Relaxed structures from a DFT study of these cases:
- a 2-atom Al cluster on α-cristobalite SiO2(101) with 2.4 OSiMe3 and 2.4 OH per nm²
- a single Al adatom on α-cristobalite SiO2(101) with 2.4 OSiMe3 and 2.4 OH per nm²
- a 3-atom Al cluster on α-cristobalite SiO2(101) with 2.4 OSiMe3 and 2.4 OH per nm²
- a 4-atom Al cluster on α-cristobalite SiO2(101) with 2.4 OSiMe3 and 2.4 OH per nm²
- a 5-atom Al cluster on α-cristobalite SiO2(101) with 2.4 OSiMe3 and 2.4 OH per nm²
- a 6-atom Al cluster on α-cristobalite SiO2(101) with 2.4 OSiMe3 and 2.4 OH per nm²

They can include metastable forms and reference structures, such as a clean host or a free molecule. Learned potentials proposed many of the starting structures, and made any amorphous part.

A slab (Al3C12H48O64Si36, net moment 1 μB), relaxed in r2SCAN+rVV10 with the first 40 atoms held:
163
Lattice="12.8567 0 0 -2.0524 12.6918 0 0 0 30.6" pbc="T T F"
H 7.08 2.814 2
H 3.353 5.987 2
H -0.375 9.16 2
H 8.755 12.333 2
H 1.73 0.184 2.474
H 10.859 3.357 2.474
H 7.132 6.53 2.474
H 3.405 9.703 2.474
O 5.86 1.102 3.332
O 2.133 4.275 3.332
O 11.262 7.448 3.332
O 7.535 10.621 3.332
Si 6.589 2.542 3.355
Si 2.862 5.715 3.355
Si -0.866 8.888 3.355
Si 8.264 12.061 3.355
Si 2.254 0.294 3.843
O 9.266 0.518 3.774
Si 11.383 3.467 3.843
O 5.539 3.691 3.774
Si 7.656 6.64 3.843
O 1.812 6.864 3.774
Si 3.929 9.813 3.843
O 10.942 10.037 3.774
O 0 2.816 3.898
O 9.129 5.989 3.898
O 5.402 9.162 3.898
O 1.675 12.335 3.898
Si 5.232 0.017 4.345
O 2.383 1.84 4.29
Si 1.505 3.19 4.345
O 11.512 5.013 4.29
Si 10.634 6.363 4.345
O 7.785 8.186 4.29
Si 6.907 9.536 4.345
O 4.058 11.358 4.29
O 7.806 2.577 4.414
O 4.078 5.75 4.414
O 0.351 8.923 4.414
O 9.48 12.096 4.414
Si 9.104 1.722 4.836
Si 5.376 4.892 4.847
Si 1.649 8.069 4.84
O 10.41 2.672 4.867
O 6.681 5.845 4.867
O 2.957 9.016 4.866
Si 10.778 11.235 4.855
O -0.774 12.191 4.866
O 5.281 0.634 5.837
O 1.521 3.803 5.849
O 10.677 7.001 5.829
O 6.935 10.155 5.844
O 8.885 1.122 6.313
O 5.18 4.294 6.333
O 1.431 7.486 6.325
O 10.589 10.64 6.346
O 9.636 5.06 7.225
O 2.147 11.399 7.248
Si 4.857 0.182 7.327
O 0.52 1.877 7.309
Si 10.269 6.546 7.322
O 5.902 8.219 7.263
Si 6.524 9.709 7.341
Si 1.141 3.367 7.36
O 11.113 0.584 7.641
O 7.389 3.77 7.709
O 3.649 6.94 7.652
Si 9.613 1.158 7.75
Si 5.877 4.321 7.792
Si 2.148 7.519 7.769
O -0.097 10.1 7.774
Si -1.609 10.664 7.827
O 3.75 1.205 7.902
O 9.155 7.552 7.915
O 0.035 4.36 8.001
O 5.413 10.711 7.955
O 6.139 0.235 8.305
Si 12.565 0.879 8.295
O 9.691 2.665 8.338
O 2.445 3.436 8.31
Si 8.884 4.061 8.256
O 11.563 6.595 8.28
Si 5.115 7.222 8.268
O 7.8 9.762 8.324
Si 1.401 10.416 8.303
O 5.924 5.829 8.387
O 2.215 9.02 8.379
O -1.546 12.174 8.413
O 8.753 0.227 8.739
Si 3.66 2.514 8.848
O 5.028 3.374 8.781
O 1.307 6.573 8.757
O 10.367 9.736 8.809
Si -0.065 5.726 8.869
Si 9.015 8.851 8.875
Si 5.337 12.059 8.851
O 12.455 1.481 9.797
O 8.901 4.667 9.76
O 5.047 7.824 9.774
O 1.428 11.051 9.797
H 12.084 2.361 9.911
H 8.433 5.49 9.927
H 4.643 8.688 9.902
H 1.052 11.927 9.927
O 3.406 2.021 10.356
O -0.289 5.405 10.429
O 8.722 8.353 10.368
H 0.021 8.49 10.386
O 5.154 11.698 10.407
H 7.72 2.141 10.667
H 11.19 8.215 10.822
H 6.023 1.753 10.956
H 3.892 4.995 11.173
C -0.643 8.15 11.186
H 9.92 0.279 11.313
C 7.026 1.692 11.383
H 0.943 3.633 11.437
H 6.371 9.864 11.364
H 6.909 6.035 11.45
H 2.286 6.826 11.528
H 5.267 4.023 11.701
Si -0.151 6.445 11.736
Si 5.464 12.626 11.761
Si 3.208 2.7 11.864
C 4.222 4.261 11.913
Si 8.099 8.147 11.887
H -0.524 8.856 12.013
H 0.877 1.984 12.06
H 8.538 5.664 12.057
C 7.695 6.349 12.145
H 5.664 8.449 12.14
C 6.53 9.113 12.138
C 1.392 2.944 12.153
C 7.285 12.61 12.164
H 7.053 2.311 12.283
C 1.605 6.549 12.337
H 7.658 11.623 12.435
H 10.575 5.666 12.736
H 1.961 5.621 12.782
H 3.398 11.78 12.787
H 3.487 0.467 12.851
H 4.178 4.742 12.893
H 9.643 9.79 12.876
H 9.533 0.591 13.003
C 3.827 1.473 13.117
C 11.615 5.725 13.059
H 1.66 7.334 13.097
H 10.281 8.163 13.11
C 9.368 8.756 13.109
H 6.567 9.625 13.101
C 4.436 11.87 13.117
H 4.913 1.448 13.186
H 1.209 3.329 13.16
H 7.281 6.23 13.151
H 11.944 4.711 13.301
H 4.791 10.869 13.361
H 11.655 6.316 13.978
H 4.456 12.471 14.029
H 3.428 1.705 14.108
H 8.948 8.744 14.119
Al -0.684 11.292 14.145
Al 1.49 10.792 15.351
Al -0.5 9.339 15.73

A slab (Al3C12H48O64Si36, net moment 1 μB), relaxed in r2SCAN+rVV10 with the first 40 atoms held:
163
Lattice="12.8567 0 0 -2.0524 12.6918 0 0 0 30.6" pbc="T T F"
H 7.08 2.814 2
H 3.353 5.987 2
H -0.375 9.16 2
H 8.755 12.333 2
H 1.73 0.184 2.474
H 10.859 3.357 2.474
H 7.132 6.53 2.474
H 3.405 9.703 2.474
O 5.86 1.102 3.332
O 2.133 4.275 3.332
O 11.262 7.448 3.332
O 7.535 10.621 3.332
Si 6.589 2.542 3.355
Si 2.862 5.715 3.355
Si -0.866 8.888 3.355
Si 8.264 12.061 3.355
Si 2.254 0.294 3.843
O 9.266 0.518 3.774
Si 11.383 3.467 3.843
O 5.539 3.691 3.774
Si 7.656 6.64 3.843
O 1.812 6.864 3.774
Si 3.929 9.813 3.843
O 10.942 10.037 3.774
O 0 2.816 3.898
O 9.129 5.989 3.898
O 5.402 9.162 3.898
O 1.675 12.335 3.898
Si 5.232 0.017 4.345
O 2.383 1.84 4.29
Si 1.505 3.19 4.345
O 11.512 5.013 4.29
Si 10.634 6.363 4.345
O 7.785 8.186 4.29
Si 6.907 9.536 4.345
O 4.058 11.358 4.29
O 7.806 2.577 4.414
O 4.078 5.75 4.414
O 0.351 8.923 4.414
O 9.48 12.096 4.414
Si 9.104 1.722 4.836
Si 5.376 4.892 4.847
Si 1.648 8.069 4.84
O 10.41 2.672 4.867
O 6.681 5.845 4.867
O 2.957 9.016 4.866
Si 10.778 11.235 4.855
O -0.774 12.191 4.866
O 5.282 0.634 5.838
O 1.519 3.803 5.85
O 10.677 7.001 5.829
O 6.937 10.155 5.844
O 8.886 1.122 6.313
O 5.179 4.294 6.333
O 1.43 7.486 6.325
O 10.589 10.64 6.347
O 9.628 5.066 7.228
O 2.136 11.404 7.246
Si 4.851 0.185 7.326
O 0.508 1.884 7.311
Si 10.264 6.551 7.322
O 5.895 8.224 7.262
Si 6.52 9.712 7.34
Si 1.135 3.372 7.361
O 11.108 0.581 7.651
O 7.385 3.768 7.712
O 3.646 6.938 7.653
Si 9.608 1.16 7.752
Si 5.873 4.323 7.792
Si 2.147 7.522 7.768
O -0.101 10.098 7.782
Si -1.611 10.667 7.828
O 3.744 1.213 7.896
O 9.151 7.562 7.91
O 5.408 10.718 7.945
O 0.032 4.369 8.001
O 6.128 0.235 8.311
Si 12.561 0.881 8.298
O 9.691 2.669 8.335
O 2.437 3.439 8.314
Si 8.879 4.063 8.257
O 11.555 6.6 8.283
Si 5.112 7.224 8.267
O 7.79 9.765 8.329
Si 1.398 10.418 8.304
O 5.924 5.832 8.384
O 2.217 9.024 8.373
O -1.543 12.178 8.41
O 8.742 0.236 8.741
Si 3.655 2.517 8.847
O 5.021 3.38 8.782
O 1.302 6.582 8.758
O 10.359 9.745 8.812
Si 5.33 12.06 8.85
Si -0.07 5.734 8.87
Si 9.01 8.856 8.876
O 12.457 1.48 9.802
O 8.897 4.664 9.763
O 5.045 7.825 9.773
O 1.432 11.052 9.797
H 12.082 2.358 9.919
H 8.43 5.488 9.932
H 4.645 8.691 9.902
H 1.047 11.924 9.932
O 3.403 2.02 10.354
O -0.292 5.416 10.431
O 8.718 8.352 10.367
H 0.028 8.506 10.379
O 5.152 11.687 10.403
H 7.728 2.131 10.691
H 11.2 8.227 10.82
H 6.026 1.743 10.949
H 3.914 4.989 11.178
C -0.632 8.165 11.182
H 9.914 0.25 11.33
C 7.022 1.677 11.391
H 0.951 3.647 11.432
H 6.364 9.851 11.387
H 6.943 6.018 11.5
H 2.301 6.834 11.489
H 5.28 4.006 11.707
Si -0.134 6.462 11.732
Si 5.454 12.608 11.763
Si 3.209 2.699 11.863
C 4.236 4.252 11.917
Si 8.112 8.151 11.893
H -0.512 8.874 12.007
H 0.872 2.002 12.065
H 8.594 5.676 12.061
H 5.671 8.411 12.127
C 6.526 9.088 12.148
C 1.395 2.958 12.152
C 7.743 6.348 12.171
C 7.271 12.585 12.178
H 7.035 2.288 12.298
C 1.63 6.565 12.308
H 7.639 11.597 12.455
H 1.989 5.64 12.756
H 10.601 5.712 12.781
H 3.378 11.762 12.769
H 3.453 0.465 12.859
H 4.194 4.73 12.898
H 9.644 9.825 12.854
H 9.517 0.568 13.018
C 3.816 1.465 13.116
C 11.65 5.752 13.076
H 1.697 7.355 13.062
H 10.299 8.208 13.103
C 9.38 8.792 13.1
H 6.546 9.581 13.122
C 4.413 11.846 13.107
H 4.902 1.419 13.174
H 1.216 3.351 13.156
H 7.361 6.226 13.189
H 11.969 4.733 13.306
H 4.765 10.841 13.344
H 11.724 6.341 13.994
H 4.43 12.439 14.024
H 3.432 1.712 14.109
H 8.966 8.786 14.113
Al -0.705 11.318 14.231
Al 1.512 10.76 15.329
Al -0.464 9.297 15.721

A slab (Al3C12H48O64Si36, net moment 1 μB), relaxed in r2SCAN+rVV10 with the first 40 atoms held:
163
Lattice="12.8567 0 0 -2.0524 12.6918 0 0 0 30.6" pbc="T T F"
H 7.08 2.814 2
H 3.353 5.987 2
H -0.375 9.16 2
H 8.755 12.333 2
H 1.73 0.184 2.474
H 10.859 3.357 2.474
H 7.132 6.53 2.474
H 3.405 9.703 2.474
O 5.86 1.102 3.332
O 2.133 4.275 3.332
O 11.262 7.448 3.332
O 7.535 10.621 3.332
Si 6.589 2.542 3.355
Si 2.862 5.715 3.355
Si -0.866 8.888 3.355
Si 8.264 12.061 3.355
Si 2.254 0.294 3.843
O 9.266 0.518 3.774
Si 11.383 3.467 3.843
O 5.539 3.691 3.774
Si 7.656 6.64 3.843
O 1.812 6.864 3.774
Si 3.929 9.813 3.843
O 10.942 10.037 3.774
O 0 2.816 3.898
O 9.129 5.989 3.898
O 5.402 9.162 3.898
O 1.675 12.335 3.898
Si 5.232 0.017 4.345
O 2.383 1.84 4.29
Si 1.505 3.19 4.345
O 11.512 5.013 4.29
Si 10.634 6.363 4.345
O 7.785 8.186 4.29
Si 6.907 9.536 4.345
O 4.058 11.358 4.29
O 7.806 2.577 4.414
O 4.078 5.75 4.414
O 0.351 8.923 4.414
O 9.48 12.096 4.414
Si 9.105 1.724 4.831
Si 5.376 4.892 4.846
Si 1.648 8.066 4.845
O 10.412 2.671 4.864
O 6.68 5.846 4.865
O 2.954 9.018 4.868
Si 10.776 11.234 4.856
O -0.77 12.183 4.866
O 5.267 0.637 5.839
O 1.585 3.803 5.838
O 10.68 7.005 5.833
O 6.882 10.151 5.848
O 8.887 1.121 6.302
O 5.18 4.285 6.326
O 1.433 7.495 6.34
O 10.581 10.642 6.348
O 0.597 1.819 7.235
O 9.629 5.047 7.165
O 2.211 11.361 7.248
Si 4.899 0.167 7.333
Si 1.195 3.316 7.327
Si 10.28 6.52 7.325
O 5.902 8.209 7.309
Si 6.526 9.7 7.362
O 11.153 0.611 7.582
Si 9.647 1.164 7.722
O 7.399 3.766 7.695
O 3.64 6.946 7.682
Si 5.882 4.298 7.782
Si 2.126 7.473 7.798
O -0.1 10.126 7.751
Si -1.632 10.664 7.833
O 0.06 4.301 7.905
O 3.763 1.117 7.974
O 9.191 7.52 7.973
O 5.44 10.684 8.055
Si 8.898 4.063 8.224
Si 1.403 10.381 8.231
O 6.194 0.222 8.279
Si 12.597 0.892 8.255
O 9.712 2.671 8.305
O 2.477 3.378 8.303
O 11.578 6.503 8.279
Si 5.111 7.204 8.305
O 7.859 9.765 8.254
O 5.906 5.8 8.388
O 2.16 8.983 8.432
O -1.555 12.166 8.426
O 8.818 0.206 8.701
O 5.057 3.31 8.747
Si -0.058 5.61 8.85
O 1.292 6.507 8.768
O 10.395 9.708 8.823
Si 3.686 2.468 8.88
Si 9.021 8.845 8.897
Si 5.389 12.078 8.889
O 12.496 1.551 9.727
O 8.954 4.702 9.71
O 1.409 11.125 9.749
H 12.169 2.45 9.829
O 5.058 7.762 9.822
H 1.142 12.063 9.765
H 8.35 5.414 9.942
H 4.589 8.575 10.032
O 3.451 2.008 10.395
O -0.265 5.101 10.355
O 8.634 8.433 10.388
H 8.11 2.285 10.459
O 5.201 11.867 10.468
H -0.474 8.021 10.552
H 3.09 5.093 10.742
H 10.7 7.541 10.783
H 6.412 2.037 10.883
H 10.21 0.319 10.977
H 6.701 6.094 11.012
H 4.751 4.624 11.137
C 7.438 1.928 11.241
H 6.211 9.861 11.216
C -1.183 7.588 11.265
C 3.718 4.606 11.495
H 0.763 3.208 11.606
Al 1.635 10.431 11.615
Si 7.835 0.165 11.708
Si 3.202 2.846 11.834
Si -0.59 5.915 11.789
Si 7.89 8.12 11.843
C 7.329 6.342 11.872
C 7.631 12.67 11.869
H 10.169 4.639 12.001
H 8.155 5.633 11.954
H 7.568 2.595 12.098
H -1.234 8.288 12.098
C 6.432 9.249 12.09
H 7.939 11.642 12.067
H 1.135 1.578 12.171
C 1.41 2.632 12.266
H 1.701 6.693 12.283
H 5.533 8.68 12.334
H 3.676 5.217 12.399
H 10.035 0.588 12.707
C 11.008 4.862 12.663
C 0.936 6.129 12.82
H 6.702 6.197 12.756
H 6.628 9.927 12.921
H 5.319 2.216 12.979
H 11.46 3.911 12.959
Al -0.375 11.167 13.064
C 4.251 2.113 13.172
H 1.365 5.192 13.17
C 9.08 8.409 13.24
H 9.577 9.38 13.16
H 3.841 12.456 13.178
H 4.021 1.053 13.308
H 1.211 2.932 13.298
H 9.852 7.645 13.318
C 4.924 12.373 13.275
H 10.625 5.339 13.568
H 5.142 11.346 13.566
H 0.664 6.73 13.694
Al 1.701 10.155 14.047
H 7.291 0.339 14.09
H 4.032 2.622 14.116
H 8.515 8.408 14.177

A slab (Al3C12H48O64Si36, net moment 1 μB), relaxed in r2SCAN+rVV10 with the first 40 atoms held:
163
Lattice="12.8567 0 0 -2.0524 12.6918 0 0 0 30.6" pbc="T T F"
H 7.08 2.814 2
H 3.353 5.987 2
H -0.375 9.16 2
H 8.755 12.333 2
H 1.73 0.184 2.474
H 10.859 3.357 2.474
H 7.132 6.53 2.474
H 3.405 9.703 2.474
O 5.86 1.102 3.332
O 2.133 4.275 3.332
O 11.262 7.448 3.332
O 7.535 10.621 3.332
Si 6.589 2.542 3.355
Si 2.862 5.715 3.355
Si -0.866 8.888 3.355
Si 8.264 12.061 3.355
Si 2.254 0.294 3.843
O 9.266 0.518 3.774
Si 11.383 3.467 3.843
O 5.539 3.691 3.774
Si 7.656 6.64 3.843
O 1.812 6.864 3.774
Si 3.929 9.813 3.843
O 10.942 10.037 3.774
O 0 2.816 3.898
O 9.129 5.989 3.898
O 5.402 9.162 3.898
O 1.675 12.335 3.898
Si 5.232 0.017 4.345
O 2.383 1.84 4.29
Si 1.505 3.19 4.345
O 11.512 5.013 4.29
Si 10.634 6.363 4.345
O 7.785 8.186 4.29
Si 6.907 9.536 4.345
O 4.058 11.358 4.29
O 7.806 2.577 4.414
O 4.078 5.75 4.414
O 0.351 8.923 4.414
O 9.48 12.096 4.414
Si 1.649 8.073 4.832
Si 10.775 11.237 4.847
Si 9.101 1.717 4.852
O 10.408 2.671 4.868
Si 5.373 4.89 4.857
O 6.686 5.835 4.867
O 2.959 9.015 4.864
O -0.774 12.189 4.866
O 5.299 0.636 5.842
O 1.475 3.802 5.847
O 10.698 6.98 5.836
O 7.024 10.144 5.835
O 8.873 1.152 6.347
O 1.405 7.503 6.311
O 10.545 10.638 6.326
O 5.156 4.322 6.359
O 9.562 5.076 7.243
O 5.872 8.227 7.189
O 2.024 11.461 7.176
Si 4.803 0.209 7.321
O 0.406 1.923 7.343
Si 10.23 6.561 7.313
Si 6.521 9.704 7.302
Si 1.045 3.408 7.355
O 3.601 6.993 7.662
O 11.009 0.588 7.774
Si 9.506 1.16 7.837
O 7.278 3.826 7.827
Si 2.107 7.578 7.758
O 9.09 7.573 7.835
O -0.16 10.098 7.755
Si -1.661 10.683 7.804
O 5.396 10.761 7.758
O 3.733 1.29 7.86
Si 5.758 4.386 7.86
O -0.037 4.441 7.971
Si 8.797 4.085 8.247
Si 12.491 0.901 8.339
O 2.342 3.477 8.307
Si 5.066 7.312 8.261
O 2.178 9.091 8.338
Si 1.332 10.466 8.252
O 6.023 0.153 8.379
O 9.548 2.686 8.417
O 5.829 5.896 8.433
O 11.451 6.602 8.357
O 7.719 9.725 8.387
O -1.59 12.199 8.365
O 1.229 6.654 8.723
O 8.608 0.237 8.799
O 10.312 9.755 8.78
Si 5.255 11.964 8.832
Si 3.546 2.551 8.859
O 4.893 3.453 8.852
Si -0.113 5.777 8.889
Si 8.988 8.834 8.858
O 5.01 8.028 9.708
O 1.361 11.137 9.731
O 12.307 1.499 9.823
O 8.841 4.851 9.763
H 8.759 5.825 9.77
H 4.771 8.961 9.775
H 0.931 11.988 9.861
O 3.15 1.996 10.306
H 0.088 2.074 10.251
O 8.822 8.202 10.327
O 5.103 11.262 10.268
H 0.411 8.622 10.38
O -0.244 5.498 10.465
H 5.098 0.696 10.963
H 2.67 7.192 11.048
H -1.229 8.317 10.951
H 8.227 11.177 11.027
C -0.174 8.257 11.225
H 2.568 5.458 11.313
H 9.93 10.808 11.327
H 6.688 1.35 11.401
H 0.824 3.619 11.463
Al 8.669 4.111 11.578
H 2.549 10.235 11.62
C 5.905 0.64 11.691
C 2.219 6.426 11.681
Si 0.351 6.522 11.672
H 6.084 8.881 11.731
C 8.914 10.669 11.709
Si 4.582 11.642 11.817
Si 2.768 2.077 11.927
Si 8.564 8.845 11.868
H -0.24 12.512 12.019
H 0.277 2.067 12.148
H 0.002 8.947 12.055
C 1.074 2.815 12.161
H 6.703 7.298 12.181
H 4.985 3.162 12.299
C 6.832 8.373 12.335
H 3.894 9.325 12.328
C 3.393 10.297 12.309
H 1.476 12.408 12.431
C 2.632 0.323 12.543
H 5.537 0.977 12.66
H 2.613 6.557 12.692
H 8.855 11.18 12.672
H 6.732 12.471 12.685
C 4.014 3.153 12.796
H 3.658 4.183 12.85
H 9.7 6.971 13.003
H 10.736 8.412 13.024
C 5.989 11.744 13.019
Al 10.047 2.55 13.066
C 9.709 8.06 13.095
H 1.035 3.259 13.159
H 11.501 5.568 13.205
H 6.483 10.796 13.218
C -0.342 5.963 13.3
H 3.002 10.476 13.314
H 6.632 8.577 13.389
H 2.361 0.333 13.603
H 0.274 5.181 13.746
H 4.177 2.813 13.822
Al 7.977 3.744 13.85
H -0.372 6.798 14.004
H 5.587 12.12 13.965
H 9.345 8.293 14.1

A slab (Al3C12H48O64Si36, net moment 1 μB), relaxed in r2SCAN+rVV10 with the first 40 atoms held:
163
Lattice="12.8567 0 0 -2.0524 12.6918 0 0 0 30.6" pbc="T T F"
H 7.08 2.814 2
H 3.353 5.987 2
H -0.375 9.16 2
H 8.755 12.333 2
H 1.73 0.184 2.474
H 10.859 3.357 2.474
H 7.132 6.53 2.474
H 3.405 9.703 2.474
O 5.86 1.102 3.332
O 2.133 4.275 3.332
O 11.262 7.448 3.332
O 7.535 10.621 3.332
Si 6.589 2.542 3.355
Si 2.862 5.715 3.355
Si -0.866 8.888 3.355
Si 8.264 12.061 3.355
Si 2.254 0.294 3.843
O 9.266 0.518 3.774
Si 11.383 3.467 3.843
O 5.539 3.691 3.774
Si 7.656 6.64 3.843
O 1.812 6.864 3.774
Si 3.929 9.813 3.843
O 10.942 10.037 3.774
O 0 2.816 3.898
O 9.129 5.989 3.898
O 5.402 9.162 3.898
O 1.675 12.335 3.898
Si 5.232 0.017 4.345
O 2.383 1.84 4.29
Si 1.505 3.19 4.345
O 11.512 5.013 4.29
Si 10.634 6.363 4.345
O 7.785 8.186 4.29
Si 6.907 9.536 4.345
O 4.058 11.358 4.29
O 7.806 2.577 4.414
O 4.078 5.75 4.414
O 0.351 8.923 4.414
O 9.48 12.096 4.414
Si 9.104 1.719 4.838
Si 10.777 11.235 4.843
O 10.406 2.675 4.868
Si 5.382 4.896 4.85
O 6.684 5.85 4.865
Si 1.642 8.065 4.854
O 2.956 9.01 4.865
O -0.777 12.192 4.865
O 5.257 0.653 5.837
O 10.641 7.03 5.814
O 6.954 10.156 5.836
O 1.563 3.767 5.851
O 8.883 1.117 6.316
O 1.375 7.514 6.343
O 10.559 10.612 6.312
O 5.251 4.324 6.359
O 5.618 8.386 7.225
O 1.937 11.553 7.24
Si 4.729 0.298 7.321
O 9.463 5.271 7.317
Si 10.114 6.761 7.307
Si 6.368 9.82 7.299
Si 1.053 3.552 7.369
O 0.234 2.163 7.465
O 0.151 4.822 7.743
O 5.299 10.951 7.725
O 11.005 0.61 7.832
Si 9.521 1.225 7.792
O 3.665 1.4 7.84
O 3.442 6.95 7.822
Si 1.966 7.613 7.845
O 9.02 7.853 7.751
Si -1.69 10.777 7.798
Si 5.789 4.487 7.875
O -0.215 10.119 7.872
O 7.303 3.942 8.069
O 9.623 2.783 8.246
O -1.506 12.334 8.178
Si 8.86 4.19 8.331
O 11.332 6.86 8.347
Si 4.926 7.379 8.292
O 2.153 9.156 8.332
Si 1.292 10.522 8.313
O 5.95 0.327 8.379
Si 12.495 0.968 8.383
O 2.287 3.538 8.414
O 5.798 6.02 8.374
O 7.54 9.868 8.409
O 8.558 0.412 8.795
O 4.875 3.572 8.823
Si 8.865 9.047 8.844
O 10.156 10.027 8.813
Si 5.196 12.148 8.806
Si 3.553 2.646 8.866
Si -0.342 5.884 8.889
O 0.996 6.865 8.885
H 11.429 4.571 9.164
O 4.92 8.035 9.77
O 1.371 11.166 9.806
O 12.482 1.337 9.937
O 9.136 4.821 9.875
H 4.648 8.952 9.882
H 1.016 12.052 9.934
H -0.278 8.911 10.072
O 8.685 8.447 10.317
O 5.04 11.526 10.282
O 3.383 2.122 10.381
H 8.479 4.609 10.556
O -0.501 5.916 10.625
Al 11.016 4.539 10.79
H 5.835 1.578 10.888
H 7.595 1.785 10.967
H 2.437 6.309 11.102
H 2.358 8.06 11.128
C -0.584 8.714 11.097
H 11.184 8.684 11.104
Al 11.527 1.934 11.24
H 1.372 4.177 11.165
H 4.432 5.052 11.212
C 6.722 1.378 11.489
C 2.014 7.157 11.637
H 6.124 9.664 11.615
H 5.663 3.867 11.651
Si 0.152 7.126 11.684
H -0.258 9.559 11.709
Si 4.958 12.256 11.787
Si 3.367 2.903 11.859
C 4.671 4.241 11.905
H 5.899 7.94 11.891
Si 8.292 8.489 11.925
H 7.415 12.086 11.998
C 1.706 3.695 12.085
H 9.552 10.625 12.129
C 6.485 8.81 12.187
H 2.639 11.465 12.162
H 7.847 6.09 12.257
H 9.587 6.382 12.333
H 6.641 1.918 12.435
H 0.942 2.968 12.379
C 8.612 6.789 12.608
H 2.429 7.158 12.648
H 3.838 10.3 12.726
C 3.593 11.365 12.683
C 6.576 12.107 12.697
C 9.351 9.77 12.779
H 1.742 4.456 12.868
H 4.714 4.671 12.91
Al 10.356 3.263 12.972
H 2.844 0.834 13.077
H 10.314 9.361 13.087
H 4.577 1.151 13.164
C 3.596 1.62 13.181
H 6.304 9.004 13.247
H 8.774 0.299 13.324
H 6.637 11.225 13.331
C -0.434 6.686 13.393
H 11.34 6.735 13.51
H -0.114 5.689 13.702
H 8.566 6.785 13.7
H 8.85 10.148 13.673
H 3.473 11.718 13.709
H 0.006 7.409 14.088
H 3.456 2.076 14.165

A slab (Al3C12H48O64Si36, net moment 1 μB), relaxed in PBEsol with the first 40 atoms held:
163
Lattice="12.8567 0 0 -2.0524 12.6918 0 0 0 30.6" pbc="T T F"
H 7.08 2.814 2
H 3.353 5.987 2
H -0.375 9.16 2
H 8.755 12.333 2
H 1.73 0.184 2.474
H 10.859 3.357 2.474
H 7.132 6.53 2.474
H 3.405 9.703 2.474
O 5.86 1.102 3.332
O 2.133 4.275 3.332
O 11.262 7.448 3.332
O 7.535 10.621 3.332
Si 6.589 2.542 3.355
Si 2.862 5.715 3.355
Si -0.866 8.888 3.355
Si 8.264 12.061 3.355
Si 2.254 0.294 3.843
O 9.266 0.518 3.774
Si 11.383 3.467 3.843
O 5.539 3.691 3.774
Si 7.656 6.64 3.843
O 1.812 6.864 3.774
Si 3.929 9.813 3.843
O 10.942 10.037 3.774
O 0 2.816 3.898
O 9.129 5.989 3.898
O 5.402 9.162 3.898
O 1.675 12.335 3.898
Si 5.232 0.017 4.345
O 2.383 1.84 4.29
Si 1.505 3.19 4.345
O 11.512 5.013 4.29
Si 10.634 6.363 4.345
O 7.785 8.186 4.29
Si 6.907 9.536 4.345
O 4.058 11.358 4.29
O 7.806 2.577 4.414
O 4.078 5.75 4.414
O 0.351 8.923 4.414
O 9.48 12.096 4.414
Si 1.65 8.069 4.849
Si 9.105 1.72 4.85
O 10.417 2.671 4.883
Si 5.378 4.89 4.861
O 6.688 5.845 4.882
O 2.964 9.016 4.882
Si 10.78 11.234 4.866
O -0.768 12.192 4.881
O 5.295 0.631 5.85
O 10.683 6.986 5.845
O 1.514 3.794 5.865
O 6.952 10.144 5.858
O 8.871 1.128 6.338
O 1.408 7.497 6.341
O 5.171 4.3 6.358
O 10.582 10.644 6.365
O 2.162 11.375 7.238
Si 4.872 0.163 7.343
O 0.508 1.863 7.331
O 9.652 5.034 7.264
Si 10.285 6.526 7.348
O 5.936 8.186 7.278
Si 1.14 3.355 7.386
Si 6.549 9.683 7.362
O 3.649 6.948 7.621
O 11.098 0.574 7.663
O 7.381 3.777 7.736
Si 9.594 1.154 7.786
Si 5.86 4.321 7.829
Si 2.147 7.525 7.781
O -0.09 10.104 7.786
Si -1.607 10.667 7.849
O 3.754 1.176 7.934
O 9.161 7.527 7.949
O 5.421 10.679 7.975
O 0.038 4.344 8.059
O 6.142 0.204 8.349
Si 12.547 0.877 8.332
O 2.45 3.416 8.338
Si 8.872 4.062 8.31
O 11.577 6.59 8.32
Si 5.1 7.227 8.291
Si 1.407 10.424 8.325
O 9.669 2.653 8.409
O 2.216 9.018 8.427
O 7.817 9.746 8.366
O 5.889 5.822 8.458
O -1.555 12.171 8.464
O 8.752 0.209 8.789
O 5.031 3.353 8.827
O 1.332 6.564 8.784
O 10.392 9.72 8.844
Si 3.66 2.486 8.891
Si -0.047 5.723 8.923
Si 9.039 8.83 8.918
Si 5.343 12.019 8.894
O 12.424 1.481 9.84
O 8.877 4.668 9.82
O 4.978 7.859 9.787
O 1.44 11.085 9.814
H 12.054 2.376 9.926
H 8.518 5.562 9.95
H 4.59 8.749 9.857
H 1.123 12.001 9.9
O 3.396 1.971 10.396
O 8.777 8.323 10.42
O 5.163 11.607 10.446
O -0.255 5.43 10.5
H 0.204 8.561 10.451
H 7.654 2.061 10.924
H 11.363 8.296 10.924
H 5.947 1.605 11.148
C -0.452 8.206 11.262
H 2.486 6.772 11.385
H 9.898 0.137 11.474
H 0.983 3.679 11.509
C 6.951 1.54 11.594
H 4.053 4.781 11.605
H 6.443 9.802 11.657
Si 0.039 6.49 11.786
H 7.319 5.894 11.935
Si 5.428 12.468 11.864
H 0.728 1.99 12.01
Si 3.136 2.494 11.968
H 5.828 8.165 11.963
Si 8.296 8.172 12.008
H 5.316 3.651 12.148
H 9.089 5.778 12.131
H -0.298 8.896 12.114
C 1.336 2.891 12.192
C 1.84 6.531 12.245
C 4.264 3.943 12.288
C 6.601 8.892 12.255
C 7.238 12.459 12.315
C 8.198 6.355 12.418
H 6.944 2.089 12.55
H 7.61 11.464 12.6
H 3.051 0.141 12.747
H 2.186 5.589 12.693
H 9.706 10.089 12.759
H 3.356 11.492 12.815
H 1.964 7.33 12.999
C 3.548 1.065 13.093
H 10.839 5.893 13.101
H 10.502 8.537 13.13
C 9.531 9.054 13.101
H 9.457 0.446 13.168
H 4.626 0.872 13.158
H 1.156 3.226 13.227
C -0.929 5.864 13.249
C 4.396 11.603 13.164
H 4.147 4.316 13.319
H 6.463 9.145 13.32
H 4.799 10.598 13.363
H -0.644 4.828 13.491
H 8.06 6.236 13.507
H 3.179 1.277 14.111
H -0.684 6.497 14.122
H 9.139 9.099 14.131
H 4.395 12.174 14.107
Al -0.156 10.556 14.552
Al 2.189 10.13 15.375
Al 0.281 8.833 16.331
